BaTeF6 (R-3m) by r²SCAN+rVV10 -> volumetric mass density 5.01 g/cm3, energy relative to competing phases 103 meV/atom, atomisation energy per atom 4.22 eV/atom
TlBrO3 (R3m) by r²SCAN+rVV10 -> volumetric mass density 6.50 g/cm3, energy relative to competing phases 203 meV/atom, atomisation energy per atom 2.74 eV/atom
Ga3Ir (P42/mnm) by r²SCAN -> volumetric mass density 9.49 g/cm3, energy relative to competing phases 31 meV/atom, atomisation energy per atom 4.29 eV/atom
magnesium chromate (Cmcm) by GGA-PBE -> volumetric mass density 3.07 g/cm3, atomisation energy per atom 5.18 eV/atom
SrAc2Te4 (C2/m) by r²SCAN+rVV10 -> volumetric mass density 5.73 g/cm3, energy relative to competing phases 89 meV/atom, atomisation energy per atom 4.67 eV/atom
InScF6 (Imma) by r²SCAN -> volumetric mass density 2.73 g/cm3, energy relative to competing phases 24 meV/atom, atomisation energy per atom 4.97 eV/atom
P3O4F5 (Cm) by r²SCAN+D4 -> volumetric mass density 2.20 g/cm3, energy relative to competing phases 43 meV/atom
HgCuPS4 (I-4) by r²SCAN -> volumetric mass density 4.56 g/cm3, energy relative to competing phases -6 meV/atom, atomisation energy per atom 3.11 eV/atom
Cd3Tl2Te4 (P-3m1) by r²SCAN+rVV10 -> volumetric mass density 6.84 g/cm3, energy relative to competing phases 38 meV/atom, atomisation energy per atom 2.49 eV/atom
rock-salt tantalum carbide by r²SCAN -> volumetric mass density 14.43 g/cm3, energy relative to competing phases -30 meV/atom, atomisation energy per atom 8.47 eV/atom, DOS at E_F 0.30 per eV per atom; vs experimental value: density = 14.4 g/cm³ (X-ray), cohesive energy = 391 kcal/mol
Fe6Na5Ge2As4 (Cmm2) by r²SCAN -> volumetric mass density 4.43 g/cm3, energy relative to competing phases 105 meV/atom, atomisation energy per atom 3.33 eV/atom, DOS at E_F 0.22 per eV per atom
NiMn2Na3P3 (Cmme) by r²SCAN -> volumetric mass density 3.49 g/cm3, energy relative to competing phases 50 meV/atom, atomisation energy per atom 3.33 eV/atom, DOS at E_F 0.32 per eV per atom
Ru2CeB2C (I4/mmm), nonmagnetic calculation by r²SCAN -> volumetric mass density 8.29 g/cm3, atomisation energy per atom 6.49 eV/atom, DOS at E_F 0.763 per eV per atom
Fe4Rb2O7 (C2/m) by r²SCAN+U -> volumetric mass density 4.90 g/cm3, energy relative to competing phases 91 meV/atom
ReLuC2 (Pnma) by r²SCAN -> volumetric mass density 13.29 g/cm3, energy relative to competing phases 85 meV/atom, atomisation energy per atom 7.09 eV/atom, DOS at E_F 0.15 per eV per atom
SnTlCsSe3 (Cmc21) by r²SCAN+rVV10 -> volumetric mass density 5.67 g/cm3, energy relative to competing phases 53 meV/atom, atomisation energy per atom 3.19 eV/atom